{"compound": "Pd₁₃Co₂Ti₂Sc₃", "space_group": "P4/mmm", "method": "r2SCAN", "density ρ [g/cm^3]": 9.57, "decomposition energy (negative if stable) [meV/atom]": 17, "cohesive energy (E_coh) [eV per atom]": 4.92, "N(EF) [per eV per atom]": 0.28}